Computed values

PBE+D3(BJ) gives Sn2S3Se in #156 ((0001) biaxial strain, ε = +0.75%) an E_strain of 1.104 meV/atom and an average in-plane stress (tensile positive) of 1.001 GPa. r2SCAN+D3(BJ) predicts that InGa4AlP6 in #146 ((0001) biaxial strain, ε = +2%) has a lowest zone-center optical phonon frequency (negative if imaginary) of 74.80 cm-1, a direction-averaged optical dielectric constant of 9.067 and an orientationally averaged refractive index in the long-wavelength limit of 3.011. r2SCAN predicts that Sr3HfTiO7 in #107 ((110) biaxial strain, ε = -2%) has a volume per atom of 13 Å³/atom. PBE predicts that potassium metaarsenite (KAsO2) in #166 (remark: without LO-TO splitting) has a highest phonon wavenumber at q = 0 (without LO–TO splitting) of 428 cm-1. r2SCAN gives BST 50/50 (BaSrTi2O6) in #99 a formation enthalpy of -3.4 eV/atom. PBE predicts that InB3Sb4 in #6 has a density of electronic states g(E) within roughly 0.2 eV on either side of the Fermi level of 0.156 states/eV per atom. PBE+U predicts that Li2CoFeF7 in Imma has an a-axis length of 7.385 Å, a unit cell dimension b of 10.41 Å and a unit cell dimension c of 7.013 Å. PET-OMat-S (machine-learned potential) gives Re2CuGa in #123 a Voigt–Reuss–Hill shear modulus of 62.89 GPa, a Young's modulus (Voigt–Reuss–Hill average) of 172.9 GPa, an elastic constant C11 of 243.4 GPa, an elastic constant C12 of 222.5 GPa, an elastic constant C13 of 220.1 GPa and an elastic constant C33 of 250.8 GPa.